DFT results

KLiO<sub>4</sub>W in I-4; DFT (r2SCAN); formation enthalpy: -2.34 eV atom⁻¹
AsSSc in P4/nmm; DFT (LDA) (remark: doubtful: it includes the strain energy of another functional's geometry); formation enthalpy: -1.50 eV atom⁻¹
NpS<sub>2</sub> in P4/nmm; DFT-PBEsol; formation enthalpy: -1.19 eV atom⁻¹
In2Al5P4As3 in R3m; TPSS (remark: doubtful: it includes the strain energy of another functional's geometry); formation enthalpy: -0.43 eV atom⁻¹
ordered In<sub>0.5</sub>Ga<sub>0.25</sub>Al<sub>0.25</sub>N in Amm2; PET-OMat-S (machine-learned potential); formation enthalpy: -0.41 eV atom⁻¹
AuGaTe<sub>2</sub> in I-42d; hybrid DFT (HSE06) (remark: doubtful: it includes the strain energy of another functional's geometry); formation enthalpy: -0.33 eV atom⁻¹
NiPd<sub>6</sub>Sn in P4/mmm; DFT-PBEsol; formation enthalpy: -0.23 eV atom⁻¹
Al2NiCu2 in I4/mmm; MACE-MPA-0 (machine-learned potential); formation enthalpy: -0.38 eV atom⁻¹
Br<sub>6</sub>GaW in F-43m; WC; formation enthalpy: -0.67 eV atom⁻¹
BiKMg<sub>2</sub>NaSb in Aem2; hybrid DFT (HSE06); formation enthalpy: -0.58 eV atom⁻¹
scheelite-type AsGdO<sub>4</sub>; DFT-PBEsol; formation enthalpy: -2.42 eV atom⁻¹
CsHfSb in P4/nmm; DFT-PBEsol; formation enthalpy: -0.31 eV atom⁻¹
La<sub>3</sub>SrTe<sub>4</sub> in Cmmm; TM (remark: doubtful: it includes the strain energy of another functional's geometry); formation enthalpy: -1.67 eV atom⁻¹
O<sub>6</sub>SrW<sub>2</sub> in P-31m; DFT (r2SCAN); formation enthalpy: -2.42 eV atom⁻¹
ordered Hf<sub>0.25</sub>Ti<sub>0.75</sub>Ge in Pmmm; DFT (r2SCAN); formation enthalpy: -0.48 eV atom⁻¹
Ge<sub>2</sub>HfO<sub>8</sub>Si in Immm; DFT-PBEsol; formation enthalpy: -2.34 eV atom⁻¹
TiZr3S4Se4 in P3m1; HSE06+D3(BJ); formation enthalpy: -1.44 eV atom⁻¹
HgMg4S5 in I-4; DFT-PBEsol; formation enthalpy: -1.16 eV atom⁻¹
Ag<sub>4</sub>CdSc<sub>5</sub> in P4/mmm; r²SCAN+D3(BJ); formation enthalpy: -0.30 eV atom⁻¹
Pt3Al5 in C2/m; DFT (r2SCAN); formation enthalpy: -0.72 eV atom⁻¹
O<sub>7</sub>Sn<sub>2</sub>Ta<sub>2</sub> in C2/m; LAK (remark: doubtful: it includes the strain energy of another functional's geometry); formation enthalpy: -2.49 eV atom⁻¹
BeN<sub>2</sub>Si in P3m1; PET-OMAD-S (machine-learned potential); formation enthalpy: -1.21 eV atom⁻¹
Ag<sub>3</sub>Ge in Pm-3m; r²SCAN+rVV10 (remark: doubtful: it includes the strain energy of another functional's geometry); formation enthalpy: 0.14 eV atom⁻¹
BaAg2SnSi in I4mm; r²SCAN-L; formation enthalpy: -0.30 eV atom⁻¹